Calculated properties

## P at an W site in a-Ta40W35Si25, mean over sites
r2SCAN meta-GGA results
remark: not checked against measurements; a learned potential made the glass; only 2 sites gave a value; sites were chosen for an easy hop of the host's atom
barrier to hop into a neighbouring W vacancy: 0.85 eV

## Re at an W site in a-W36Si14N50, mean over sites
r2SCAN meta-GGA results
remark: not checked against measurements; a learned potential made the glass; the electronic state varies in some hops; sites were chosen for an easy hop of the host's atom
barrier to hop into a neighbouring W vacancy: 1.46 eV

## Mg at an W site in a-W64B20N16, mean over sites
PBEsol on r2SCAN geometries results
remark: not checked against measurements; a learned potential made the glass; some hops end in hardly any well; only 2 sites gave a value; sites were chosen for an easy hop of the host's atom
barrier to hop into a neighbouring W vacancy: 0.23 eV
activation energy of the vacancy hop relative to W's own (barrier difference less binding): -1.05 eV

## Be on W's site in amorphous W36Si14N50, mean over sites
r2SCAN meta-GGA results
remark: not checked against measurements; a learned potential made the glass; other atoms move most in some hops; sites were chosen for an easy hop of the host's atom
barrier to hop into a neighbouring W vacancy: 0.83 eV

## Ag at an W site in a-W50Si20N30, mean over sites
PBEsol on r2SCAN geometries results
remark: not checked against measurements; a learned potential made the glass; some hops end in hardly any well; only 2 sites gave a value; sites were chosen for an easy hop of the host's atom
barrier to hop into a neighbouring W vacancy: 0.20 eV